Calculated properties

| Crystal | Space group | Method | Static permittivity | observed |
|---|---|---|---|---|
| monoclinic In4SiS4 | No. 9 | r²SCAN and r²SCAN+rVV10 | 35.6 | - |
| monoclinic FeCuLa2O6 | No. 14 | r²SCAN+U and HSE06 | 29.1 | - |
| monoclinic SrGe2O5 | No. 15 | r2SCAN | 12.2 | - |
| Ba2BiInS5 | Cmc21 | r²SCAN and r²SCAN+rVV10 | 23.5 | - |
| Sm3(BO3)S3 | P-1 | r2SCAN | 14.9 | - |
| triclinic HgTeO3 | No. 2 | r2SCAN | 17.6 | - |
| trigonal PtFeSbO6 | No. 163 | r²SCAN+U and HSE06 | 16.1 | - |
| orthorhombic GaFeZnO4 | No. 74 | r²SCAN+U and HSE06 | 12.5 | - |
| hexagonal Ta7Cu3O19 | No. 176 | r2SCAN | 56.7 | - |
| Sm2OSeF2 | P63/m | r2SCAN | 13.3 | - |
| monoclinic VSiO3 | No. 15 | r²SCAN+U and HSE06 | 6.4 | - |
| triclinic Nb2Ca2O7 | No. 2 | r2SCAN | 10.3 | Nb2Ca2O7 (P21): static permittivity = 45 (298 K, approximate, at 50 MHz) |
| triclinic SrZn(OH)4·H2O | No. 2 | r2SCAN | 6.2 | - |
| tetragonal TaInMg2N4 | No. 121 | r2SCAN | 9.8 | - |
| monoclinic Cr4Bi3YO12 | No. 6 | r²SCAN+U and HSE06 | 45.1 | - |
| tetragonal MnRb3H5 | No. 140 | r²SCAN and HSE06 | 8.0 | - |